Relaxed structures from a DFT study of these cases:
- an O vacancy with added NH near the interface of GeO2 on Ge(001)
- an O vacancy near the interface of GeO2 on Ge(001)

They can include metastable forms and reference structures, such as a clean host or a free molecule. Learned potentials proposed many of the starting structures, and made any amorphous part.

A periodic cell (Ge124H7NO62, charge -2), relaxed in r2SCAN:
194
Lattice="11.3532 0 0 0 11.3532 0 0.4811 -0.3806 28.5721" pbc="T T T"
O 10.688 10.214 0.049
H 4.339 9.297 0.051
O 4.947 4.911 0.18
O 5.834 0.382 0.487
O 8.62 8.252 0.781
O 3.161 2.827 0.851
H 11.113 5.388 0.969
Ge 2.003 7.426 1.21
Ge 7.164 1.275 1.264
Ge 1.953 1.645 1.422
Ge 9.817 9.449 1.387
Ge 10.147 4.347 1.533
Ge 3.836 9.164 1.471
Ge 4.26 4.038 1.555
Ge 7.447 7.141 1.595
Ge 2.901 5.646 2.748
Ge 0.202 8.336 2.703
Ge 3.016 11.164 2.7
Ge 8.588 11.173 2.659
Ge 0.159 2.742 2.755
Ge 5.896 2.735 2.801
Ge 5.721 8.355 2.836
Ge 8.704 5.607 3.004
Ge 10.049 1.258 4.097
Ge 4.456 1.239 4.162
Ge 1.523 4.194 4.204
Ge 7.169 9.845 4.181
Ge 1.51 9.857 4.165
Ge 7.236 4.144 4.286
Ge 4.378 6.909 4.268
Ge 10.187 7.013 4.296
Ge 2.995 2.719 5.546
Ge 8.683 2.688 5.608
Ge 2.953 8.417 5.599
Ge 8.654 8.446 5.593
Ge 11.443 11.242 5.599
Ge 5.788 5.524 5.698
Ge 0.169 5.558 5.718
Ge 5.829 11.244 5.67
Ge 1.54 1.325 6.987
Ge 7.238 7.008 7.023
Ge 4.379 9.817 7.045
Ge 7.256 1.311 7.072
Ge 4.369 4.102 7.081
Ge 10.065 4.124 7.065
Ge 1.582 7.002 7.091
Ge 10.042 9.845 7.067
Ge 2.952 -0.094 8.426
Ge 8.636 5.579 8.444
Ge 8.65 -0.095 8.517
Ge 0.146 2.722 8.469
Ge 5.818 2.715 8.489
Ge 2.984 5.565 8.509
Ge 5.813 8.406 8.468
Ge 11.475 8.411 8.477
Ge 4.36 1.305 9.882
Ge 10.089 1.326 9.927
Ge 1.538 4.145 9.916
Ge 7.226 4.181 9.882
Ge 4.419 6.989 9.926
Ge 10.044 6.983 9.893
Ge 1.56 9.839 9.873
Ge 7.21 9.83 9.916
Ge 5.751 -0.112 11.311
Ge 11.519 -0.116 11.32
Ge 2.969 2.729 11.332
Ge 8.666 2.803 11.3
Ge 11.46 5.57 11.321
Ge 2.984 8.44 11.313
Ge 8.631 8.401 11.329
Ge 5.817 5.555 11.353
Ge 7.158 1.403 12.624
Ge 1.548 7.007 12.698
Ge 10.091 9.823 12.721
Ge 1.578 1.286 12.772
Ge 4.358 4.16 12.778
Ge 10.061 4.188 12.805
Ge 7.22 6.984 12.777
Ge 4.362 9.849 12.81
Ge 8.606 -0.01 13.938
Ge 5.779 2.729 14.181
Ge 11.512 2.709 14.157
Ge 2.937 5.62 14.165
Ge 8.642 5.619 14.25
Ge 5.756 8.374 14.192
Ge 11.53 8.395 14.171
Ge 2.967 -0.087 14.307
Ge 7.289 9.882 15.347
Ge 10.002 1.282 15.466
Ge 1.584 4.128 15.573
Ge 7.147 4.191 15.583
Ge 4.473 1.277 15.737
Ge 4.313 6.995 15.686
Ge 10.149 7.007 15.675
Ge 1.536 9.794 15.724
Ge 9.145 9.023 16.649
Ge 8.786 2.904 16.833
Ge 10.911 10.809 16.778
Ge 3.288 3.068 17.024
Ge 11.296 5.263 16.987
Ge 5.994 11.118 16.953
Ge 5.696 5.506 17.067
O 9.895 4.224 17.162
Ge 2.933 8.4 17.247
O 4.412 4.318 17.529
H 6.87 0.638 17.853
N 6.658 6.303 18.295
O 8.386 9.103 18.26
O 10.989 0.183 18.413
O 8.258 2.335 18.393
H 0.426 5.442 18.412
O 1.965 7.318 18.363
Ge 4.673 9.694 18.447
O 2.462 2.625 18.54
O 10.56 7.573 19.206
O 4.031 -0.222 19.283
O 1.216 9.587 19.618
Ge 0.891 7.871 19.654
Ge 9.182 8.571 19.723
O 5.417 8.683 19.686
O 6.359 3.447 19.772
Ge 6.426 7.211 19.777
Ge 8.31 3.376 19.86
H 8.395 4.895 19.858
Ge 11.308 10.768 19.946
O 10.185 3.191 19.959
Ge 2.762 3.131 20.194
O 3.784 4.54 20.349
O 7.948 7.729 20.577
O 9.893 9.93 20.585
Ge 5.453 4.453 20.837
Ge 4.232 0.309 20.928
O 1.387 3.715 21.044
O 0.638 0.535 21.064
O 3.376 1.802 21.146
O 5.92 6.144 21.18
O 1.145 7.277 21.274
O 5.893 0.638 21.382
O 8.169 2.411 21.381
Ge 11.039 3.565 21.382
O 3.599 10.385 21.932
Ge 6.626 2.088 22.086
O 10.702 5.146 22.09
O 5.597 3.512 22.347
O 5.683 8.472 22.412
Ge 11.666 6.492 22.619
Ge 11.643 0.924 22.739
O 10.792 2.435 22.713
Ge 4.459 9.495 23.161
Ge 6.064 7.029 23.369
O 10.38 7.418 23.437
O 10.703 10.99 23.439
H 4.178 3.36 23.523
O 7.659 6.256 23.479
O 1.791 1.082 23.622
O 4.571 6.088 23.628
O 6.912 1.644 23.763
O 1.597 6.196 23.778
O 3.381 3.601 24.031
O 3.199 8.569 23.957
O 5.107 10.718 24.248
Ge 3.14 6.848 24.332
O 8.047 10.457 24.341
Ge 9.149 6.595 24.404
Ge 6.639 0.134 24.547
Ge 2.28 2.427 24.632
Ge 9.623 -0.237 24.818
O 0.861 3.385 24.933
O 5.973 8.001 24.896
O 9.938 5.15 25.034
H 9.537 1.17 25.372
O 8.654 7.532 25.816
Ge 11.16 4.294 25.941
O 10.142 9.955 26.023
O 2.99 1.662 26.053
O 3.065 6.631 26.092
O 6.556 0.597 26.25
Ge 6.99 7.872 26.272
O 1.576 10.449 26.307
O 0.548 7.862 26.728
O 10.341 3.014 26.834
Ge 11.552 9.557 26.925
Ge 2.689 0.247 27.002
O 0.747 5.195 27.132
O 6.34 6.508 27.152
Ge 1.732 6.663 27.248
O 6.774 9.294 27.281
O 4.18 10.757 27.39
Ge 5.938 10.838 27.423
O 8.028 4.267 27.694
Ge 9.31 3.191 28.236
Ge 6.908 5.428 28.393
O 1.812 0.69 28.458
O 8.614 1.59 28.528

A periodic cell (Ge124H7NO62, charge +2), relaxed in r2SCAN:
194
Lattice="11.3532 0 0 0 11.3532 0 0.4811 -0.3806 28.5721" pbc="T T T"
H 4.368 9.253 0.039
O 5.015 4.797 0.1
O 5.797 0.531 0.578
O 3.161 2.803 0.829
O 8.582 8.212 0.782
H 11.161 5.406 1.019
Ge 2.029 7.41 1.238
Ge 7.211 1.349 1.276
Ge 9.767 9.459 1.28
Ge 1.964 1.624 1.427
Ge 4.284 4.005 1.496
Ge 10.181 4.335 1.491
Ge 3.865 9.139 1.457
Ge 7.452 7.085 1.622
Ge 0.201 8.368 2.636
Ge 8.607 11.174 2.635
Ge 0.17 2.73 2.739
Ge 2.936 5.623 2.731
Ge 3.059 11.147 2.688
Ge 5.92 2.758 2.823
Ge 5.737 8.332 2.837
Ge 8.743 5.565 2.997
Ge 4.491 1.226 4.133
Ge 10.071 1.239 4.069
Ge 7.187 9.838 4.139
Ge 1.525 9.851 4.124
Ge 1.55 4.173 4.163
Ge 10.215 7.017 4.231
Ge 7.262 4.145 4.294
Ge 4.402 6.883 4.253
Ge 3.019 2.699 5.522
Ge 8.71 2.661 5.593
Ge 2.959 8.396 5.568
Ge 8.674 8.427 5.554
Ge 0.115 11.227 5.576
Ge 5.812 5.518 5.701
Ge 0.201 5.562 5.672
Ge 5.853 11.223 5.651
Ge 1.567 1.304 6.951
Ge 7.283 1.28 7.039
Ge 4.395 4.074 7.048
Ge 10.105 4.112 7.01
Ge 7.268 6.998 6.994
Ge 4.399 9.79 7
Ge 10.066 9.816 7.017
Ge 1.609 6.977 7.054
Ge 0.179 2.703 8.437
Ge 8.67 5.554 8.407
Ge 0.142 8.385 8.442
Ge 5.833 8.385 8.442
Ge 2.974 11.231 8.395
Ge 5.842 2.68 8.461
Ge 3.007 5.533 8.478
Ge 8.676 11.215 8.485
Ge 4.389 1.265 9.839
Ge 7.256 4.149 9.824
Ge 10.074 6.954 9.844
Ge 1.582 9.806 9.822
Ge 10.121 1.282 9.862
Ge 1.574 4.113 9.882
Ge 4.436 6.96 9.877
Ge 7.236 9.799 9.882
Ge 8.689 2.746 11.237
Ge 5.775 -0.147 11.288
Ge 3.005 2.683 11.303
Ge 5.837 5.516 11.299
Ge 11.495 5.547 11.285
Ge 3.006 8.409 11.278
Ge 8.657 8.358 11.295
Ge 0.189 11.197 11.281
Ge 7.197 1.362 12.575
Ge 1.621 1.218 12.713
Ge 4.403 4.12 12.727
Ge 10.108 4.111 12.709
Ge 7.228 6.943 12.712
Ge 1.566 6.992 12.662
Ge 10.11 9.782 12.672
Ge 4.381 9.805 12.77
Ge 8.616 -0.067 13.907
Ge 11.568 2.657 14.091
Ge 8.636 5.506 14.132
Ge 2.961 5.572 14.111
Ge 5.831 2.687 14.151
Ge 5.756 8.295 14.165
Ge 11.575 8.415 14.162
Ge 2.994 -0.138 14.284
Ge 7.234 9.855 15.299
Ge 10.056 1.231 15.37
Ge 10.305 6.745 15.438
Ge 1.664 4.043 15.501
Ge 7.214 4.131 15.563
Ge 4.283 6.955 15.642
Ge 4.511 1.236 15.669
Ge 1.616 9.731 15.757
H 9.408 7.589 16.547
Ge 9.075 9.276 16.739
Ge 8.902 2.841 16.803
Ge 11.024 10.854 16.787
Ge 11.404 5.144 16.939
Ge 5.99 11.11 16.931
Ge 3.369 3.009 16.966
Ge 5.728 5.483 17.023
O 10.067 4.057 17.282
Ge 3.008 8.351 17.345
O 4.529 4.228 17.508
H 6.922 0.625 17.772
N 6.509 6.662 18.051
O 8.44 2.121 18.345
H 0.536 5.597 18.292
O 8.402 9.183 18.349
O 10.874 0.21 18.406
O 2.515 2.511 18.428
Ge 4.735 9.71 18.488
O 2.056 7.389 18.553
O 10.652 7.629 19.23
O 3.985 -0.233 19.257
O 6.825 3.951 19.576
O 1.19 9.754 19.624
Ge 6.419 7.249 19.73
Ge 8.298 3.017 19.847
Ge 0.944 8.025 19.774
Ge 9.22 8.531 19.773
O 5.528 8.792 19.76
Ge 11.2 10.832 19.968
Ge 2.684 3.022 20.103
O 9.762 3.917 20.104
O 3.942 4.216 20.253
O 1.222 3.852 20.535
O 7.996 7.579 20.514
O 9.868 9.903 20.649
Ge 5.589 4.454 20.745
Ge 4.021 0.262 20.93
O 11.645 0.766 21.01
O 5.748 6.172 20.98
O 2.953 1.623 21.099
O 8.094 1.934 21.193
O 5.663 0.703 21.331
Ge 11.019 3.904 21.319
O 1.192 7.622 21.448
O 3.508 10.267 21.896
O 10.847 5.461 22.043
Ge 6.611 1.928 22.131
O 5.924 3.539 22.196
O 10.756 2.772 22.612
O 5.684 8.444 22.576
Ge 11.304 1.119 22.694
Ge 0.393 6.751 22.761
O 10.102 0.015 23.247
Ge 4.419 9.518 23.181
O 3.467 2.86 23.64
O 10.424 7.582 23.6
O 1.341 0.994 23.742
O 7.695 6.418 23.687
Ge 6.107 7.18 23.737
O 7.002 1.54 23.768
O 1.686 6.272 23.84
O 4.657 6.149 23.92
H 3.973 3.587 24.024
O 3.211 8.642 24.092
O 5.019 10.842 24.16
Ge 3.173 6.946 24.505
Ge 6.567 0.1 24.645
Ge 2.16 2.266 24.621
Ge 9.225 6.725 24.585
O 7.93 10.355 24.594
Ge 9.525 -0.272 24.881
O 1.049 3.584 24.892
O 10.055 5.25 25.06
O 6.016 8.222 25.164
O 10.455 9.775 25.557
H 9.494 0.972 25.741
Ge 11.242 4.319 25.948
O 8.726 7.6 26.033
O 2.842 1.553 26.067
O 3.07 6.69 26.241
O 6.428 0.661 26.3
O 1.697 10.208 26.442
Ge 7.081 7.996 26.51
O 10.388 3 26.75
O 11.804 7.744 26.912
Ge 11.529 9.463 26.863
Ge 2.665 0.151 27.068
O 0.817 5.117 27.216
O 6.365 6.597 27.278
Ge 1.724 6.624 27.378
O 6.901 9.427 27.505
O 4.191 10.753 27.492
Ge 5.934 10.91 27.543
O 8.121 4.34 27.617
Ge 9.36 3.211 28.161
Ge 6.948 5.392 28.401
O 10.821 9.923 28.41
O 1.773 0.62 28.506
O 8.608 1.641 28.493

A periodic cell (Ge124H7NO62), relaxed in r2SCAN:
194
Lattice="11.3532 0 0 0 11.3532 0 0.4811 -0.3806 28.5721" pbc="T T T"
O 5.008 4.801 0.107
H 4.348 9.275 0.054
O 5.788 0.547 0.57
O 3.158 2.799 0.824
O 8.581 8.207 0.782
H 11.152 5.4 1.021
Ge 7.209 1.346 1.297
Ge 2.031 7.419 1.268
Ge 9.763 9.454 1.305
Ge 1.968 1.623 1.448
Ge 4.278 4.002 1.51
Ge 10.181 4.333 1.521
Ge 3.863 9.148 1.48
Ge 7.452 7.089 1.646
Ge 0.194 8.371 2.647
Ge 8.597 11.165 2.64
Ge 2.936 5.612 2.733
Ge 3.052 11.152 2.707
Ge 0.174 2.722 2.752
Ge 5.914 2.76 2.823
Ge 5.733 8.328 2.848
Ge 8.739 5.569 3.014
Ge 10.064 1.233 4.082
Ge 1.52 9.85 4.144
Ge 4.489 1.228 4.154
Ge 1.548 4.172 4.184
Ge 7.183 9.833 4.162
Ge 7.257 4.141 4.307
Ge 4.391 6.88 4.264
Ge 10.213 7.018 4.256
Ge 3.016 2.697 5.525
Ge 8.702 2.658 5.594
Ge 2.956 8.39 5.573
Ge 8.671 8.427 5.56
Ge 0.107 11.226 5.584
Ge 5.805 5.515 5.7
Ge 0.195 5.553 5.677
Ge 5.849 11.223 5.654
Ge 1.564 1.304 6.962
Ge 10.096 4.106 7.023
Ge 7.259 6.997 7.002
Ge 4.394 9.789 7.012
Ge 10.062 9.812 7.035
Ge 7.281 1.276 7.052
Ge 4.391 4.07 7.058
Ge 1.602 6.972 7.066
Ge 0.173 2.702 8.436
Ge 8.655 5.546 8.397
Ge 5.829 8.385 8.44
Ge 11.492 8.376 8.439
Ge 2.97 11.229 8.39
Ge 5.839 2.675 8.456
Ge 3.002 5.529 8.474
Ge 8.67 11.214 8.484
Ge 4.388 1.261 9.842
Ge 7.253 4.141 9.83
Ge 10.059 6.943 9.842
Ge 1.581 9.799 9.824
Ge 10.117 1.28 9.871
Ge 1.574 4.108 9.889
Ge 4.434 6.951 9.879
Ge 7.231 9.797 9.892
Ge 8.684 2.738 11.232
Ge 5.77 -0.15 11.284
Ge 3.011 2.68 11.297
Ge 5.832 5.506 11.286
Ge 11.475 5.537 11.264
Ge 8.653 8.35 11.288
Ge 3.003 8.404 11.261
Ge 11.542 11.191 11.266
Ge 7.182 1.37 12.586
Ge 1.55 6.981 12.637
Ge 1.621 1.212 12.708
Ge 4.406 4.116 12.734
Ge 10.102 4.104 12.712
Ge 7.221 6.929 12.708
Ge 10.101 9.788 12.67
Ge 4.384 9.792 12.767
Ge 8.611 -0.067 13.89
Ge 11.566 2.64 14.071
Ge 8.619 5.49 14.119
Ge 2.942 5.579 14.061
Ge 5.744 8.279 14.146
Ge 11.583 8.42 14.143
Ge 5.838 2.7 14.163
Ge 2.99 -0.154 14.267
Ge 7.239 9.836 15.277
Ge 10.062 1.214 15.375
Ge 10.312 6.731 15.39
Ge 1.679 4.03 15.469
Ge 7.218 4.142 15.617
Ge 4.285 6.904 15.621
Ge 4.507 1.218 15.658
Ge 1.641 9.706 15.773
H 9.453 7.587 16.536
Ge 9.094 9.26 16.704
Ge 8.921 2.837 16.777
Ge 11.043 10.828 16.759
Ge 3.378 2.997 16.942
Ge 11.413 5.133 16.885
Ge 5.995 11.086 16.911
Ge 5.683 5.497 17.005
O 10.1 4.037 17.298
Ge 3.054 8.314 17.33
O 4.566 4.164 17.524
H 6.928 0.609 17.746
N 6.221 6.798 18.059
H 0.56 5.628 18.219
O 8.446 2.137 18.339
O 8.418 9.168 18.32
O 10.877 0.193 18.386
O 2.503 2.527 18.415
Ge 4.761 9.684 18.485
O 2.086 7.375 18.568
O 3.986 -0.241 19.235
O 10.662 7.612 19.237
O 6.847 4.012 19.577
O 1.198 9.742 19.634
Ge 6.381 7.288 19.742
Ge 9.22 8.521 19.748
Ge 8.303 3.042 19.824
Ge 0.958 8.011 19.761
O 5.564 8.878 19.834
Ge 11.2 10.819 19.942
Ge 2.7 3.036 20.08
O 9.766 3.939 20.114
O 3.941 4.247 20.256
O 8 7.564 20.489
O 1.237 3.85 20.556
O 9.865 9.896 20.629
Ge 5.593 4.488 20.737
Ge 4.03 0.259 20.899
O 11.665 0.743 20.996
O 5.758 6.197 21.025
O 2.99 1.642 21.084
O 8.088 1.957 21.174
O 5.671 0.688 21.335
Ge 11.027 3.898 21.318
O 1.194 7.605 21.443
O 3.507 10.288 21.9
Ge 6.607 1.937 22.11
O 10.857 5.435 22.089
O 5.909 3.542 22.177
O 10.75 2.747 22.594
O 5.694 8.461 22.588
Ge 11.323 1.103 22.674
Ge 0.4 6.748 22.762
O 10.135 -0.01 23.242
Ge 4.423 9.536 23.176
O 10.43 7.579 23.605
O 1.361 1 23.726
O 3.462 2.883 23.659
O 7.698 6.422 23.692
Ge 6.11 7.186 23.737
O 7.002 1.552 23.75
O 4.656 6.16 23.925
O 1.693 6.283 23.85
H 3.951 3.624 24.038
O 3.217 8.656 24.089
O 5.026 10.85 24.166
Ge 3.177 6.963 24.517
Ge 6.575 0.115 24.636
Ge 2.151 2.275 24.626
Ge 9.229 6.729 24.591
O 7.939 10.371 24.576
Ge 9.537 -0.269 24.873
O 1.018 3.576 24.889
O 10.046 5.253 25.082
O 6.023 8.219 25.172
O 10.445 9.78 25.577
H 9.507 0.99 25.714
Ge 11.238 4.324 25.968
O 8.729 7.61 26.034
O 2.825 1.565 26.076
O 3.079 6.706 26.25
O 6.446 0.668 26.294
O 1.683 10.231 26.435
Ge 7.083 7.993 26.522
O 10.387 3.009 26.774
O 0.467 7.75 26.896
Ge 11.528 9.465 26.88
Ge 2.664 0.158 27.077
O 0.837 5.124 27.212
O 6.378 6.592 27.287
Ge 1.738 6.637 27.403
O 4.199 10.753 27.448
O 6.908 9.436 27.498
Ge 5.94 10.92 27.54
O 8.118 4.336 27.64
Ge 9.36 3.212 28.194
Ge 6.947 5.391 28.431
O 10.824 9.915 28.425
O 1.781 0.611 28.52
O 8.611 1.637 28.506

A periodic cell (Ge124H7NO62), relaxed in r2SCAN:
194
Lattice="11.3532 0 0 0 11.3532 0 0.4811 -0.3806 28.5721" pbc="T T T"
O 5.018 4.831 0.117
H 4.363 9.286 0.059
O 5.794 0.572 0.592
O 3.172 2.833 0.827
O 8.586 8.24 0.794
H 11.162 5.424 1.006
Ge 7.218 1.372 1.317
Ge 2.041 7.436 1.282
Ge 9.769 9.482 1.32
Ge 1.979 1.657 1.444
Ge 4.292 4.032 1.521
Ge 10.197 4.359 1.525
Ge 3.875 9.171 1.484
Ge 7.464 7.119 1.663
Ge 0.21 8.404 2.656
Ge 3.069 11.184 2.702
Ge 8.616 11.199 2.657
Ge 0.196 2.758 2.763
Ge 5.931 2.796 2.837
Ge 2.959 5.642 2.754
Ge 5.748 8.364 2.86
Ge 8.764 5.602 3.02
Ge 10.089 1.27 4.094
Ge 1.542 9.887 4.149
Ge 4.506 1.26 4.16
Ge 1.57 4.205 4.2
Ge 7.202 9.867 4.176
Ge 7.286 4.178 4.315
Ge 4.415 6.916 4.283
Ge 10.236 7.051 4.265
Ge 3.044 2.733 5.537
Ge 8.731 2.7 5.605
Ge 2.982 8.435 5.584
Ge 8.7 8.465 5.569
Ge 0.136 11.264 5.593
Ge 0.223 5.594 5.69
Ge 5.846 5.557 5.712
Ge 5.873 11.265 5.665
Ge 1.595 1.341 6.974
Ge 10.127 4.148 7.037
Ge 7.299 7.041 7.02
Ge 4.422 9.834 7.026
Ge 10.093 9.85 7.044
Ge 7.312 1.318 7.061
Ge 4.435 4.107 7.061
Ge 1.633 7.014 7.077
Ge 3.005 -0.077 8.41
Ge 0.211 2.745 8.445
Ge 8.7 5.595 8.419
Ge 8.706 -0.094 8.49
Ge 5.877 2.718 8.471
Ge 3.058 5.578 8.467
Ge 0.172 8.421 8.453
Ge 5.869 8.438 8.451
Ge 7.29 4.189 9.844
Ge 1.615 9.845 9.839
Ge 4.426 1.308 9.867
Ge 10.154 1.321 9.877
Ge 1.638 4.154 9.872
Ge 4.484 7.001 9.884
Ge 10.108 6.99 9.873
Ge 7.264 9.858 9.907
Ge 8.735 2.793 11.234
Ge 0.225 -0.116 11.281
Ge 5.809 -0.091 11.323
Ge 3.054 2.741 11.313
Ge 0.228 5.587 11.257
Ge 5.878 5.564 11.303
Ge 8.68 8.41 11.298
Ge 3.059 8.457 11.264
Ge 7.22 1.456 12.613
Ge 1.672 1.26 12.715
Ge 10.205 4.148 12.664
Ge 1.645 7.034 12.656
Ge 7.268 6.978 12.731
Ge 10.14 9.828 12.677
Ge 4.442 4.189 12.761
Ge 4.417 9.829 12.803
Ge 8.641 -0.007 13.887
Ge 8.803 5.588 14.033
Ge 0.261 2.679 14.074
Ge 3.003 5.629 14.14
Ge 0.254 8.409 14.111
Ge 5.853 2.785 14.206
Ge 5.805 8.346 14.198
Ge 3.029 -0.093 14.295
Ge 7.321 9.888 15.304
Ge 10.134 1.208 15.371
Ge 1.65 4.121 15.499
Ge 7.475 4.158 15.473
Ge 10.219 6.948 15.51
Ge 4.54 1.294 15.704
Ge 4.253 7.069 15.732
Ge 1.537 9.819 15.717
Ge 9.157 8.898 16.515
Ge 10.862 10.723 16.739
Ge 9.024 2.828 16.759
N 7.11 5.455 16.761
Ge 11.365 5.256 16.885
Ge 6.026 11.113 16.929
Ge 3.354 3.08 16.954
O 10.102 4.099 17.344
Ge 2.866 8.457 17.277
Ge 5.468 5.796 17.446
O 4.616 4.212 17.493
H 7.83 5.404 17.477
H 6.915 0.57 17.87
O 8.319 8.671 18.076
H 0.601 5.626 18.226
O 8.351 2.238 18.299
O 10.678 0.128 18.353
O 2.472 2.532 18.398
Ge 4.635 9.737 18.393
O 2.022 7.447 18.558
O 3.901 -0.246 19.249
O 10.582 7.413 19.338
Ge 6.128 7.092 19.646
Ge 9.058 8.279 19.61
O 5.429 8.723 19.625
O 6.752 4.074 19.668
O 0.961 9.698 19.684
Ge 8.205 3.073 19.817
Ge 0.858 7.959 19.782
Ge 10.911 10.727 19.906
Ge 2.571 2.961 20.085
O 9.637 3.995 20.161
O 3.856 4.119 20.298
O 7.803 7.288 20.291
O 9.535 9.758 20.448
O 1.112 3.794 20.526
Ge 5.47 4.427 20.847
Ge 3.911 0.231 20.916
O 11.363 0.663 20.957
O 2.77 1.536 21.069
O 7.98 1.922 21.112
O 5.517 6.159 21.055
O 5.539 0.715 21.33
Ge 10.925 3.882 21.332
O 1.196 7.527 21.442
O 3.455 10.228 21.9
Ge 6.549 1.889 22.118
O 10.825 5.395 22.154
O 5.854 3.497 22.271
Ge 11.156 1.052 22.645
O 10.625 2.71 22.583
O 5.671 8.453 22.589
Ge 0.389 6.716 22.782
Ge 4.387 9.509 23.184
O 9.975 -0.046 23.257
O 3.345 2.796 23.573
O 10.424 7.572 23.609
O 1.216 0.942 23.676
O 7.018 1.462 23.724
O 7.684 6.44 23.695
Ge 6.09 7.192 23.759
O 4.647 6.153 23.945
O 1.678 6.255 23.877
H 3.893 3.471 23.995
O 3.189 8.632 24.103
O 4.989 10.84 24.154
Ge 3.161 6.941 24.54
Ge 2.041 2.203 24.567
Ge 9.216 6.737 24.603
Ge 6.541 0.071 24.66
O 7.891 10.307 24.677
O 0.95 3.534 24.849
Ge 9.491 -0.312 24.923
O 10.02 5.262 25.112
O 5.991 8.227 25.187
O 10.489 9.77 25.557
H 9.472 0.943 25.77
O 2.757 1.501 26
Ge 11.222 4.312 25.964
O 8.715 7.642 26.029
O 6.396 0.685 26.293
O 3.072 6.711 26.273
Ge 7.071 8.023 26.53
O 1.707 10.161 26.506
O 10.37 3.007 26.781
O 11.786 7.716 26.933
Ge 11.521 9.436 26.899
Ge 2.638 0.153 27.087
O 0.862 5.092 27.188
O 6.384 6.617 27.3
Ge 1.729 6.619 27.423
O 6.894 9.465 27.506
O 4.185 10.794 27.492
Ge 5.927 10.949 27.567
O 8.128 4.366 27.657
Ge 9.36 3.23 28.21
Ge 6.957 5.421 28.448
O 10.801 9.93 28.42
O 1.768 0.674 28.512
O 8.601 1.659 28.513
